First-principles data

cubic SiC (F-43m), Ni on Si's site at the Si core of the Lomer edge dislocation, Burgers vector 1/2⟨110⟩, line along ⟨110⟩, glide plane (001), core structure: 5/7 ring, one defect per 12.3 Å of line / HSE06 on r2SCAN geometries (remark: the same calculation in r2SCAN missed its lab check in Si; the crystal between the cell's cores is strongly sheared) / defect–dislocation binding energy at midgap EF, q = 0 at the core and q = -1 in the bulk, positive for attraction: 1.05 eV / defect–dislocation interaction energy at defect charge q = +1, with attraction counted as positive: 1.65 eV / defect–dislocation interaction energy at defect charge q = 0, with attraction counted as positive: 1.24 eV / defect–dislocation interaction energy at defect charge q = -1, with attraction counted as positive: 0.91 eV